{"formula": "V2Zr2C3", "sg": "No. 12", "xc": "r²SCAN", "volume per atom [Å^3/atom]": 12.4}
{"formula": "BiCaKCl6", "sg": "No. 163", "xc": "HSE", "volume per atom [Å^3/atom]": 33.5}